formula; space group; functional; elastic constant (C44) [GPa]; elastic constant (C55) [GPa]; elastic constant (C66) [GPa]
ScMg2Cu; Cmcm; r²SCAN; 40.5; 64.1; 36.0